With r2SCAN+rVV10, we obtain for a 2D slab of MnFeP2Te6 (space group R3) (thickness 1 layer) (remark: doubtful) a net magnetic moment μ of 0.3 μB per atom. Calculations on the (10-10) facet of CoFe (space group R-3m) (thickness t = 5.0 Å) with PBE yield a net magnetic moment μ of 2.2 μB per atom. Calculations on CeTe (space group Pm-3m) with PBEsol yield a net magnetic moment μ of 0.7 μB per atom. With rev-vdW-DF2, we obtain for a sheet of CrSeTe (space group P3m1) (3 layers) a net magnetic moment μ of 0.8 μB per atom.